Calculated properties

## intermetallic Mg4RhNi (I422)
MACE-MPA-0 (machine-learned potential) results
min. optical phonon freq. at Γ (imag. as negative): 75.75 cm-1

## MoWGe2Si2 (Amm2)
PET-MAD-S 1.6 (machine-learned potential) results
min. optical phonon freq. at Γ (imag. as negative): 155.4 cm-1

## Ti2VGe2 (titanium vanadium germanide) (P4/mbm)
SevenNet-0 (machine-learned potential) results
min. optical phonon freq. at Γ (imag. as negative): 74.33 cm-1

## intermetallic BaRh4Sn6 (I-42m)
PBEsol results
min. optical phonon freq. at Γ (imag. as negative): 61.78 cm-1

## Ni2GaSi (nickel gallium silicide) (P4/mmm)
MACE-MPA-0 (machine-learned potential) results
min. optical phonon freq. at Γ (imag. as negative): 113.4 cm-1

## intermetallic Y3RhPd2Sn3 (P-62m)
PET-OMat-S (machine-learned potential) results
min. optical phonon freq. at Γ (imag. as negative): 96.37 cm-1

## intermetallic Ca2Pt2Sn (Immm)
PBEsol results
min. optical phonon freq. at Γ (imag. as negative): 71.62 cm-1

## intermetallic Pt5Al (P-62m)
PET-OMat-S (machine-learned potential) results
min. optical phonon freq. at Γ (imag. as negative): 36.85 cm-1

## ThNAt (P4/nmm)
PET-MAD-S 1.6+D3(BJ) (machine-learned potential) results
min. optical phonon freq. at Γ (imag. as negative): 41.16 cm-1

## Mg6Si2N (Fm-3m)
BEEF-vdW results
min. optical phonon freq. at Γ (imag. as negative): 20.46 cm-1

## lithium hexachloroiridate(IV) (R-3)
rVV10 results
min. optical phonon freq. at Γ (imag. as negative): 87.28 cm-1

## CoSc2SiGe (C2/m)
PBEsol results
min. optical phonon freq. at Γ (imag. as negative): 116.5 cm-1

## LaAgF4 (lanthanum silver fluoride) (P4/mmm)
PET-MAD-S 1.6 (machine-learned potential) results
min. optical phonon freq. at Γ (imag. as negative): 78.33 cm-1

## intermetallic Ca3Ga4Al2 (C2/m)
PBEsol results
min. optical phonon freq. at Γ (imag. as negative): 61.16 cm-1

## intermetallic Ir3Zn2Ga (Cmmm)
SevenNet-0 (machine-learned potential) results
min. optical phonon freq. at Γ (imag. as negative): 47.36 cm-1

## SnGeSSe (P21/m)
LDA results
min. optical phonon freq. at Γ (imag. as negative): 36.71 cm-1

## intermetallic PtCuGa4 (P4/mmm)
PBEsol results
min. optical phonon freq. at Γ (imag. as negative): 81.13 cm-1

## CaCoPdGe2 (I-4m2)
PBEsol results
min. optical phonon freq. at Γ (imag. as negative): 111.9 cm-1

## PdPtGe (palladium platinum germanide) (P63mc)
PET-OMAD-S (machine-learned potential) results
min. optical phonon freq. at Γ (imag. as negative): 78.29 cm-1

## RbGaF3 (rubidium gallium fluoride) (P-1)
PBEsol results
min. optical phonon freq. at Γ (imag. as negative): 46.03 cm-1

## Pd7Cu5 (C2/m)
MACE-MPA-0 (machine-learned potential) results
min. optical phonon freq. at Γ (imag. as negative): 55.70 cm-1

## Au6AgIn2 (P42/mnm)
PET-OMAD-S (machine-learned potential) results
min. optical phonon freq. at Γ (imag. as negative): 31.52 cm-1

## CaZnAs (calcium zinc arsenide) (C2/m)
PET-OMAD-S (machine-learned potential) results
min. optical phonon freq. at Γ (imag. as negative): 101.4 cm-1

## Hf2RuSi2 (P4/mbm)
PBEsol results
min. optical phonon freq. at Γ (imag. as negative): 55.09 cm-1

## intermetallic CoAu2AgIn (P3m1)
PBEsol results
min. optical phonon freq. at Γ (imag. as negative): 64.09 cm-1

## intermetallic W7Ni6 (R-3m)
PBEsol results
min. optical phonon freq. at Γ (imag. as negative): 74.50 cm-1

## Co5BSi2 (I4/mcm)
SevenNet-l3i5 (machine-learned potential) results
min. optical phonon freq. at Γ (imag. as negative): -107.0 cm-1

## intermetallic Ti3RhPt2 (P4/mmm)
PET-OMAD-S (machine-learned potential) results
min. optical phonon freq. at Γ (imag. as negative): 61.43 cm-1

## Zr3NbTe8 (zirconium niobium telluride) (R-3m)
rVV10 results
min. optical phonon freq. at Γ (imag. as negative): 47.66 cm-1

## LaPdGe2Si (I4mm)
rev-vdW-DF2 results
min. optical phonon freq. at Γ (imag. as negative): 89.66 cm-1

## Sc2SnO2 (I4/mmm)
LDA results
min. optical phonon freq. at Γ (imag. as negative): 66.53 cm-1

## intermetallic CdSnBi2 (I-42d)
PET-OMAD-S (machine-learned potential) results
min. optical phonon freq. at Γ (imag. as negative): 12.04 cm-1